Calculated properties

At the RPBE-D3//r2SCAN+rVV10 level, XeF2 on beta-Si3N4 (0001) having 6.0 OH/nm² plus 6.0 NH/nm² (0.67 intact molecules per nm²) (remark: not checked against measurements; the surface is metastable, as it has a lower form; at best metastable, as a reacted form is lower in r2SCAN+rVV10) shows an adsorption energy E_ads (negative = exothermic) of -0.35 eV.
According to HSE06-D3//r2SCAN+rVV10, SiCl4/α-cristobalite SiO2(101) with 4.9 Si–CH3 nm⁻² (0.61 intact molecules per nm²) (remark: not checked against measurements) has an adsorption energy E_ads (negative = exothermic) of -0.37 eV.
At the optB88-vdW//rev-vdW-DF2 level, CH3 on ethylbenzene-modified Ru(0001) (1.3 ethylbenzene molecules nm⁻²) (1.59 nm² cell, PhEt: ethylbenzene) (remark: the same calculation in rev-vdW-DF2 missed its lab check on clean surfaces) shows an E_ads (negative if bound) of -2.17 eV.
According to ωB97M-V//r2SCAN+rVV10, SiMe3(NMe2) adsorbed on Ge(100)-(2×1), with one H on each dimer atom (0.78 intact molecules per nm²) (remark: not checked against measurements) has an adsorption energy E_ads (negative = exothermic) of -0.53 eV.
According to r2SCAN+rVV10, GaMe3 adsorbed on fluorinated monoclinic HfO2(001), with 7.6 bridging F per nm² (0.95 intact molecules per nm²) (remark: not checked against measurements; one of several forms of this termination; the surface is metastable, as it has a lower form) has an adsorption energy E_ads (negative = exothermic) of -1.14 eV.
At the rev-vdW-DF2//r2SCAN+rVV10 level, atomic O adsorbed on fluorinated bixbyite In2O3(111), with 10.1 F per nm² (adsorbate density 0.56 nm^-2) (remark: not checked against measurements; one of several forms of this termination; a bond of the surface opens) shows an adsorption energy E_ads (negative = exothermic) of -2.03 eV and an adsorption energy referenced to half a gas-phase O2 molecule of 1.05 eV.
At the r2SCAN+rVV10//rev-vdW-DF2 level, Al(dmap)Cl2 adsorbed on Al-terminated θ-CuAl2(001) (dmap: 1-dimethylamino-2-propoxide) (remark: the same calculation in rev-vdW-DF2 missed its lab check) shows an E_ads (negative if bound) of -1.89 eV and a formation energy (against Al(s), CH4(g), H2O(g), NH3(g), HCl(g) and H2(g)) of -1.05 eV.
At the r2SCAN+rVV10 level, O adatom on freestanding monolayer MoS2 (adsorbate density 0.72 nm^-2) (remark: not checked against measurements) shows an adsorption energy E_ads (negative = exothermic) of -3.40 eV and an adsorption energy referenced to half a gas-phase O2 molecule of -0.57 eV.